Computed values

the study of doping limits (r²SCAN, against HSE06's band edges) run on Ag4HgGe2S7 [Cc, monoclinic] finished: n-type doping limit below the conduction-band bottom = 0.535 eV, p-type doping limit above the valence-band top = 0.48 eV
r²SCAN with the RPA's correction run on Mg2CdO3 [P-3m1, trigonal], neutral oxygen vacancy finished: energy of a vacancy of O with the RPA's correction = 4.59 eV
r²SCAN+rVV10 run on Ge3As2P [C2/m, monoclinic] finished: computed band gap = 0.65 eV
r²SCAN+rVV10 run on Mg5SeS4 [I4/mmm], (001) surface finished: surface energy = 0.53 J/m²
DFT (r2SCAN) run on Rh3Pb2Sb [P6/mmm, hexagonal] finished: density = 11.43 g/cm³, energy above competing phases = 134 meV/atom, cohesive energy = 4.25 eV/atom, states at Fermi level = 0.40 per eV per atom
DFT (LDA) run on As3Te4 [R-3m, rhombohedral] finished: volume = 25.7 Å³ per atom
r²SCAN+rVV10 run on VAl31Bi16Sb16 [C2] finished: volume = 30.5 Å³ per atom
r²SCAN+rVV10 run on ordered In0.75Ga0.25Bi [P-43m, cubic], hydrogen interstitial finished: binding energy of one added H atom = -0.59 eV, volume that one added H atom takes up = 7.1 Å³, change of the cell's net moment with one H atom added = 0.00 μB